First-principles data

Sn5Te6 (C2/m, monoclinic) / MACE-MPA-0 (machine-learned potential) / isotropic shear modulus μ (Hill approximation) 15.72 GPa / Young's modulus E in the Hill approximation 39.21 GPa / Hill-averaged Poisson ratio 0.247 / longitudinal wave speed cL in a polycrystal 2.755 km s⁻¹ / transverse elastic wave velocity in the polycrystal 1.597 km s⁻¹ / θD^el 164.1 K
NbWMo2 (Immm), (100) surface, 9.5 Å film / PET-OMAD-S (machine-learned potential) / surface formation energy 3.57 J m-2
In4SnTe5 (I4/mmm), (100) surface, 8.8 Å film / r²SCAN (remark: doubtful: the cells may differ in a second way, such as a distortion that only some of them made, so their differences needn't come from the stated change) / extent of the slab's atomic coordinates along the surface normal 7.705 Å / closest atom–atom distance 2.869 Å
MoPt4(100) surface (I4/m, tetragonal), 15.5 Å thick layer / HISS / near-Fermi-level density of states (DOS, window half-width ≈ 0.2 eV) 0.502 states/eV per atom
In3Bi3Se8 (R-3m, rhombohedral), Pb_Bi center, substitution level 1/6 / DFT-LDA / near-Fermi-level density of states (DOS, window half-width ≈ 0.4 eV) 0.204 states/eV per atom
Sr3CaAu2P2 (Cm, monoclinic) / HSE / bulk modulus B0 31 GPa
BiAsTe3 (P2_1/m, monoclinic) / GGA-PBEsol / average electron effective mass 0.16 m_e
Au3Al2 (Pnma, orthorhombic), Ag_Au center (next to 6 Al and 4 Au), substitution level 1/24 / r²SCAN+SOC (remark: doubtful: it includes the strain energy of another functional's geometry) / substitutional energy 0.81 eV
MoIr3Al2(110) surface (P4/mmm, tetragonal), 8.1 Å thick layer / r²SCAN / mean nearest-neighbour distance 2.538 Å / extent of the slab's atomic coordinates along the surface normal 6.526 Å / closest atom–atom distance 2.456 Å
Sn6SiO8 (F-43m, cubic), Mn_Sn center, with 16.7% manganese / r²SCAN0 / calculated max. energy gap near EF 2.412 eV / calculated occupied-unoccupied gap 2.412 eV / total spin moment ms of the cell 5 μ_B / maximum local spin moment 4.575 μ_B
Cu2CdSnS4 (Pmn21), Zn substituting for Cd, 1 in 4 / r²SCAN+SOC (remark: doubtful: it includes the strain energy of another functional's geometry) / substitutional energy -0.25 eV
SrMgPtGa2(100) surface (Imm2, orthorhombic), 6.5 Å thick layer / HSE03 / calculated E_gap 0.00 eV
Heusler TiCo2Al (Fm-3m, cubic), Ga_Al center, substitution level 1/8 / r²SCAN / unit-cell parameter a 5.798 Å / mean distance between the dopant and its 8 nearest neighbours 2.522 Å / relative variation of the volume per atom -0.049 %
Sn2Ge4SeTe5 (Pm), neutral Te vacancy (site 5 of 5), 48-atom cell, from the pure elements / HSE (remark: doubtful: it includes the strain energy of another functional's geometry) / E_form 1.89 eV
Y3CoTe (P21/m), (110) surface, 10.4 Å film / DFT-LDA / near-Fermi-level density of states (DOS, window half-width ≈ 0.2 eV) 0.992 states/eV per atom
Hf2Zr7 (P-62m), Ta substituting for Zr (11-fold site), 1 in 21 / r²SCAN / near-Fermi-level density of states (DOS, window half-width ≈ 0.4 eV) 1.071 states/eV per atom
TiNb3C2N2 (R3m, rhombohedral), Se_C center (next to 3 Nb and 3 Ti), substitution level 1/8 / OFR2 (remark: doubtful: it includes the strain energy of another functional's geometry) / substitutional energy 2.54 eV
BeZnS2(100) surface (Pna2_1, orthorhombic), 12.4 Å thick layer / r²SCAN / E_vac − E_VBM 6.45 eV
Sr2MgZn(110) surface (Fm-3m, cubic), 11.2 Å thick layer / HSE / work function 2.80 eV
pyrite-type RuO2, Pd_Ru center, substitution level 1/8 / r²SCAN / near-Fermi-level density of states (DOS, window half-width ≈ 0.4 eV) 0.478 states/eV per atom
InSiS3 (C2/m, monoclinic) / rev-vdW-DF2 / average electron effective mass 0.66 m_e
Mg3Sc3Pd2Au, (10-10) thin film, approximately 12 Å thick, indexed in the ordered unit cell, with Ca on the outermost Mg sites / GAM / calculated E_gap 0.00 eV
Y2Zr2O7(010) surface (C2/m, monoclinic), 4.7 Å thick layer / HSE / calculated minimum direct energy gap 4.576 eV
Ca3Sn(0001) surface (P6_3/mmc, hexagonal), 8.3 Å thick layer / r²SCAN+D3(BJ) / surface formation energy 0.83 J m-2
Zr2NiGe2(010) surface (C2/m, monoclinic), 7.9 Å thick layer / r²SCAN+rVV10 / surface formation energy 2.42 J m-2
ZnAl (P4/nmm, tetragonal), neutral Zn_Al center, Zn-rich limit, 32-atom supercell / MACE-MPA-0 (machine-learned potential) / E_form 0.12 eV
TaNbV2O6 (R3, rhombohedral), W_V center (site 1 of 2), substitution level 1/8 / HISS / total spin moment ms of the cell 15 μ_B / maximum local spin moment 2.337 μ_B
Al6PAs3Sb2 (Pm, monoclinic), neutral V_Sb center (site 1 of 2), 24-atom supercell, elemental reference states / PET-OMat-S+D3(BJ) (machine-learned potential) / E_form 3.08 eV
VTe2 (R3m, rhombohedral), two-dimensional crystal, 3 monolayers / rev-vdW-DF2 / magnetization M 0.29 Bohr magnetons per atom
CoNi4(110) surface (I4/m, tetragonal), 3.9 Å thick layer / HSE (remark: doubtful: it includes the strain energy of another functional's geometry) / surface formation energy 1.91 J m-2
vysotskite (PdS), Au_Pd center (site 2 of 3), substitution level 1/16 / GGA-PBEsol / calculated occupied-unoccupied gap 0.000 eV
WCr2 (Fd-3m, cubic), neutral V_Cr center, Cr-rich limit, 24-atom supercell / MACE-MPA-0 (machine-learned potential) / E_form 2.25 eV